Hf2Nb2CrN5 (hafnium niobium chromium nitride) (I4/mmm), (001) plane strained biaxially by +2.4%
functional: PET-OMat-S (machine-learned potential)
volume: 11 Å³/atom

CaMg2Sb2 (calcium magnesium antimonide) (P-3m1), +2.4% uniaxial strain parallel to [1-100]
functional: GW (G0W0@PBE)
calculated band gap: 1.4 eV

InAl2P3 (indium aluminum phosphide) (P3m1), keeping the InAl2As3 lattice
functional: DFT-PBEsol
shear modulus (Hill average): 38.19 GPa
Young's modulus (Hill average): 90.23 GPa
elastic constant C11: 102.8 GPa
elastic constant C12: 22.21 GPa
elastic constant C13: 15.68 GPa

L21 Cu2CoSn, at 4 GPa
functional: DFT-PBEsol
density of states within about 0.2 eV of the Fermi level: 0.759 states/eV per atom
mean Fermi velocity: 4.059 10⁵ m/s
spin polarisation near the Fermi level: -37.30 %
largest spin moment on one atom: 0.714 μB

LiCr3O8 (lithium chromium oxide) (Pnnm)
functional: r2SCAN+rVV10
remark: not the ground state
largest spin moment on one atom: 2.300 μB

IrNi3Si4 (iridium nickel silicide) (Pm)
functional: DFT-PBE
density of states within about 0.2 eV of the Fermi level: 0.277 states/eV per atom

Sn2HfGeN4 (Cm), applied [100]–[010] shear of +2.4%
functional: DFT-PBE
energy relative to the unstrained cell: 1.320 meV/atom
shear stress: 1.119 GPa

MgCrFeO4 (magnesium chromium iron oxide) (C2/c)
functional: PBE+U
volume: 11 Å³/atom

FePtNi6 (Pmm2)
functional: DFT (LDA)
remark: doubtful: it includes the strain energy of another functional's geometry
formation energy: 0.0 eV/atom

Cu
functional: MEAM (force field)
bulk modulus: 142 GPa
measured: bulk modulus = 131 GPa (approximate)

MgSnSi2O7 (C2)
functional: DFT-r2SCAN
electron effective mass: 0.46 m_e

BaSrTi2O6 (barium strontium titanium oxide) (Fm-3m), (001) plane strained biaxially by +1%
functional: DFT-r2SCAN
density: 5.507 g/cm³
mean distance to the nearest neighbour: 2.146 Å
shortest distance from Ba to its first shell of neighbours: 2.803 Å
longest distance from Ba to its first shell of neighbours: 2.826 Å
strain normal to the (001) plane: -0.644 %